orthorhombic In$_{2}$CsBr$_{3}$ (space group Cmcm); r2SCAN+rVV10; magnetic moment per atom: 0.0 μB per atom
magnesite (MgCO3) (space group R-3c); r2SCAN+U; magnetic moment per atom: 0.0 μB per atom
triclinic Ge$_{2}$Te$_{3}$ (space group P$\bar{1}$); r2SCAN meta-GGA; magnetic moment per atom: 0.0 μB per atom
Ga14AlVO24 (space group P1); r2SCAN meta-GGA (remark: the magnetic order is undecided); magnetic moment per atom: 0.1 μB per atom
DyNi₂Si₂ (space group I4/mmm); r2SCAN meta-GGA (remark: 4f moments left out); magnetic moment per atom: 0.0 μB per atom
rhombohedral Sc$_{5}$N$_{4}$ (space group R$\bar{3}$m); r2SCAN meta-GGA; magnetic moment per atom: 0.0 μB per atom
rhodochrosite (MnCO3) (space group R-3c); r2SCAN+U; magnetic moment per atom: 0.0 μB per atom
TiAg3 (space group P4/nmm); DFT (PBEsol); magnetic moment per atom: 0.0 μB per atom
orthorhombic Al$_{2}$Ca$_{3}$Si$_{2}$ (space group Immm); r2SCAN meta-GGA; magnetic moment per atom: 0.0 μB per atom
TiNbC2 (space group I41/amd); r2SCAN meta-GGA; magnetic moment per atom: 0.0 μB per atom
monoclinic In$_{3}$Cu$_{2}$Sr$_{3}$ (space group C2/m); r2SCAN meta-GGA; magnetic moment per atom: 0.0 μB per atom
monoclinic CrBaTeO$_{6}$ (space group C2); r2SCAN meta-GGA; magnetic moment per atom: 0.0 μB per atom
cubic Y$_{3}$LaO$_{6}$ (space group Ia$\bar{3}$); r2SCAN+rVV10; magnetic moment per atom: 0.0 μB per atom
CoPdSi (space group Pnma); r2SCAN meta-GGA; magnetic moment per atom: 0.2 μB per atom
monoclinic ScBiSe$_{3}$ (space group P2$_{1}$/m); HSE06 hybrid DFT; magnetic moment per atom: 0.0 μB per atom
tetragonal Pd$_{4}$Nb$_{5}$P$_{4}$ (space group I4/m); r2SCAN meta-GGA; magnetic moment per atom: 0.0 μB per atom
orthorhombic RbSbClF$_{3}$ (space group Pbca); r2SCAN meta-GGA; magnetic moment per atom: 0.0 μB per atom
shandite Sn$_{2}$Ni$_{3}$S$_{2}$; r2SCANh; magnetic moment per atom: 0.0 μB per atom
PbZnF6 (space group R-3); r2SCAN+rVV10; magnetic moment per atom: 0.0 μB per atom
monoclinic AuAs$_{2}$ (space group C2/c); r2SCAN meta-GGA; magnetic moment per atom: 0.0 μB per atom
rhombohedral Ca$_{2}$AsI (space group R$\bar{3}$m); HSE06 hybrid DFT; magnetic moment per atom: 0.0 μB per atom
monoclinic Sc$_{3}$Se$_{4}$ (space group C2/m); r2SCAN+rVV10; magnetic moment per atom: 0.0 μB per atom
tetragonal Cu$_{2}$MgEr$_{2}$ (space group P4/mbm); r2SCAN meta-GGA (remark: 4f moments left out); magnetic moment per atom: 0.0 μB per atom
tetragonal ordered CdSe$_{0.5}$S$_{0.5}$ (space group I$\bar{4}$2d); r2SCAN meta-GGA; magnetic moment per atom: 0.0 μB per atom
TiW2Re (space group F-43m); r2SCAN meta-GGA; magnetic moment per atom: 0.0 μB per atom
Na2PtTe2 (space group Cmc21); r2SCAN+rVV10; magnetic moment per atom: 0.0 μB per atom
LuYO3 (space group P63/mmc); r2SCAN0; magnetic moment per atom: 0.0 μB per atom
Ti6Nb17MoO36 (space group P1); r2SCANh (remark: the magnetic order is undecided); magnetic moment per atom: 0.0 μB per atom
orthorhombic NbZrO$_{4}$F (space group P222$_{1}$); r2SCAN meta-GGA; magnetic moment per atom: 0.0 μB per atom
rhombohedral PbNiB$_{2}$O$_{6}$ (space group R$\bar{3}$); r2SCAN+U+rVV10; magnetic moment per atom: 0.0 μB per atom
rocksalt-derived NbMg$_{2}$N$_{3}$ (space group C2/m); r2SCAN meta-GGA; magnetic moment per atom: 0.0 μB per atom
Hf3AuN (space group Cmcm); r2SCAN meta-GGA; magnetic moment per atom: 0.0 μB per atom